Simulation summary

When a surface Ti atom (bonded to 5 O, and to Br of the adsorbate; 0.5 Å below the adsorbate-free surface's top heavy atom) beside reacted HBr (split into Br (on Ti) and H (on O)) on bare anatase TiO2(101) (coverage 0.86 per nm²) is calculated with HSE06 ΔSCF on r²SCAN+rVV10 geometries (remark: its lab check passed, but had no case like this; other products may be lower; less sure for a transition metal in a compound), the core-level Ti 2p3/2 binding-energy shift (relative to the substrate's own line) is -0.19 eV.

When an Al_{Si}-H_{i} pair in low quartz (SiO2) (charge 0, atom: Al with 4 O at 1.69 to 1.89 Å, part of the defect) is calculated with HSE06 ΔSCF on r²SCAN geometries (remark: such values missed their lab check, which had only other elements), the core-level Al 2p binding-energy shift (relative to Al on Si's site at charge -1) is 1.78 eV.

We ran ωB97M-V//ωB97X-D3(BJ) on the gas-phase dissociation SiMeF2⁻ → SiMeF + F⁻ (remark: not checked against measurements) and found that its dissociation energy at 0 K is 3.39 eV.

We ran DFT-HSE06 on the calcium rhodium hydride Ca4Rh3H12 (Im-3m) (r2SCAN lattice parameters and atomic positions) and found that its mean Fermi velocity is 9.63 ×10⁵ m/s.

We ran transition-state theory on r²SCAN+rVV10 on the reaction [C2H3N3]* + Ru(tmm)(CO)3 → [C2H3N3]Ru(tmm)(CO)2* + CO (Ru(tmm)(CO)3 = tricarbonyl(trimethylenemethane)ruthenium) at a full inhibitor layer of 1,2,4-triazole (bound by triazole → C2H3N3*; 3.8 per nm²) on bare ruthenium(0001) (in-plane cell area 1.57 nm², pressure of the gas 10 Pa) (remark: not checked against measurements; from a constrained structure, not a true saddle; with estimated vibrations) and found that its log10 of the prefactor of the reaction from the adsorbed state in s⁻¹ (250 °C) is 12.5 and its log10 of the rate constant of the reaction from the adsorbed state in s⁻¹ (250 °C) is -2.3.

We ran DFT-r2SCAN on a H_{i}-N_{i} pair in monoclinic HfO2 (P21/c) (total magnetic moment 0 μB for q = +2 and 1 μB for q = +1, metastable configuration at q = +2) (remark: one charge is never the lowest (negative U); this method missed its lab check) and found that its transition level above valence band (+2/+1) is 0.96 eV and its transition level below conduction band (+2/+1) is 3.63 eV.

When S on O's site in InGaZnO4 (P2/m) (with its cations ordered, on the O site with 1 Ga + 3 In neighbours at a mean 2.15 Å, net spin 0 μB at charge +6 and 1 μB at charge +5, in a metastable form at charge +6) is calculated with DFT-HSE06 (remark: it has rearranged away from the named sites; the same atoms are lower as another defect; one charge is never the lowest (negative U); an unsure charge correction; from an extrapolated curve; such values missed their lab check), the relaxation energy (charge +5, from the geometry of charge +6) is 1.77 eV and the Huang Rhys factor (charge +5, from the geometry of charge +6) is 62.

When anatase TiO2 co-doped with 2 Ga and 1 W on Ti sites per 8 formula units (lowest-energy configuration found, relaxed to zero stress, space group Cm) is calculated with r²SCAN+rVV10 (remark: not checked against measurements), the mean bond length of Ti is 1.943 Å, the shortest bond of Ti is 1.855 Å, the effective coordination number of Ti is 5.8, the largest displacement of Ti from its ideal site is 0.09 Å, the mean bond length of Ga is 1.968 Å and the shortest bond of Ga is 1.929 Å.